{"formula": "rhombohedral AuFePt₂(11-20) surface", "sg": "R-3m", "case": "8.3 Å thin film", "xc": "r2SCAN+rVV10", "DOS near EF (about ±0.2 eV) [states/eV per atom]": 0.599, "spin polarization around the Fermi energy [%]": -53.29, "largest local magnetic moment (spin contribution) [μB]": 3.383}